Calculated properties

Formula & Space group & Case & Functional & Remark & Result & observed \\
\hline
FeGa4 & Im-3m & - & PBEsol & doubtful & electronic density of states near the Fermi level (within about 0.4 eV) 0.751 states/eV per atom; arithmetic mean of the Voigt and Reuss shear moduli 57.08 GPa; E_Hill 145.7 GPa; elastic modulus C11 180.8 GPa; elastic modulus C12 72.28 GPa; elastic modulus C44 59.05 GPa & - \\
Fe3SSe2 & P-6m2 & - & PBE & - & electronic density of states near the Fermi level (within about 0.4 eV) 1.125 states/eV per atom; spin polarization ratio near the Fermi energy -42.35 %; max. atomic spin moment m_s 2.648 μ_B & - \\
Ga3InB2N6 & P3m1 & - & vdW-DF-C09 & - & electronic density of states near the Fermi level (within about 0.4 eV) 0.343 states/eV per atom & - \\
monoclinic MnAu & #12 & - & PBEsol & - & electronic density of states near the Fermi level (within about 0.4 eV) 0.765 states/eV per atom; max. atomic spin moment m_s 3.462 μ_B & MnAu (phase not stated): ordered moment 4.6 μB (for Mn, neutron diffraction) \\
cubic PdSe₂ & #205 & -0.5% biaxial strain in the (111) plane & PBEsol & - & electronic density of states near the Fermi level (within about 0.4 eV) 0.560 states/eV per atom & - \\
orthorhombic NbTi₃Si₈ & #25 & +2% uniaxial strain along [100], other dimensions held & PBEsol & doubtful: the average over energy may be far from the value at the Fermi level itself, and can even change the other way & electronic density of states near the Fermi level (within about 0.4 eV) 0.347 states/eV per atom & - \\
orthorhombic CdCoO₂ & #65 & - & PBEsol & doubtful & electronic density of states near the Fermi level (within about 0.4 eV) 0.848 states/eV per atom & - \\
TaNb3Co8 & R3m & +3% biaxial strain in the (0001) plane & LDA & - & electronic density of states near the Fermi level (within about 0.4 eV) 1.585 states/eV per atom & - \\